wadsleyite (Mg2SiO4) (space group Imma) | DFT (r2SCAN) | density: 3.49 g/cm³ | energy above competing phases: 37 meV/atom | cohesive energy: 5.81 eV/atom; vs experimental value: density 3.47 g/cm³ (wadsleyite)
orthorhombic Sr<sub>2</sub>TaN<sub>3</sub>(100) surface (space group Cmc2<sub>1</sub>) | DFT (r2SCAN) (remark: on (100), next to N and Sr) | barrier to splitting adsorbed H2 in r2SCAN: 0.01 eV | transition-state energy for splitting H2 in r2SCAN: -0.11 eV | energy of H2's fragments side by side in r2SCAN: -0.61 eV
orthorhombic Ag<sub>2</sub>Te<sub>3</sub>O<sub>8</sub> (space group P2<sub>1</sub>2<sub>1</sub>2<sub>1</sub>) | DFT (r2SCAN) | volume: 14.9 Å³ per atom
orthorhombic SrPoO<sub>3</sub> (space group P2<sub>1</sub>2<sub>1</sub>2<sub>1</sub>) | DFT (r2SCAN) | volume: 16.6 Å³ per atom
hexagonal Ti<sub>2</sub>Mo<sub>2</sub>ZnC<sub>3</sub>(10-10) surface (space group P6<sub>3</sub>/mmc) | DFT (r2SCAN) | surface energy: 2.13 J/m²
orthorhombic MgZn<sub>4</sub>O<sub>5</sub>(100) surface (space group Pna2<sub>1</sub>) | DFT (r2SCAN) | surface energy: 1.18 J/m²
tetragonal Ni<sub>6</sub>PdSi (space group P4/mmm) | DFT (r2SCAN) | volume: 11.1 Å³ per atom
rhombohedral Zr<sub>7</sub>Pb<sub>2</sub>C<sub>6</sub> (space group R-3m) | DFT (r2SCAN) | magnetic moment: 0.00 μB per atom
Ti6RhGa (space group F4132) | DFT (r2SCAN) | bulk modulus: 139 GPa
trigonal MgSb<sub>2</sub>O<sub>6</sub> (space group P321) | r2SCAN+rVV10 | shear modulus: 86 GPa | Young's modulus: 218 GPa
triclinic TlIn<sub>5</sub>GaO<sub>9</sub>F<sub>3</sub> (space group P1) | r2SCAN+rVV10 | density: 7.46 g/cm³ | energy above competing phases: 22 meV/atom | cohesive energy: 4.46 eV/atom
tetragonal NbNi<sub>4</sub>IrCuTe<sub>2</sub> (space group I-4m2) | DFT (r2SCAN) | magnetic moment: 0.00 μB per atom